Computed values

compound & system & method & remark & Al 2p CEBE (zero at E$_F$, scale calibrated to one measured line) [eV] \\
\hline
Ti$_3$AlC(001)/m-HfO$_2$(001)/Ti$_3$AlC(001) stack & Al atom (bonded to 7 Ti at 2.72 to 2.90 Å, 1 Al at 2.74 Å and 1 Hf at 3.35 Å; bonded to the added Al; in the electrode's outer plane) at Al on Ti's site (in the electrode's outer plane) in a stack & LAK ΔSCF on r²SCAN geometries & atoms' shifts narrowly missed their lab check; one small model of the interface; the stack's own moments are left out & 71.75 \\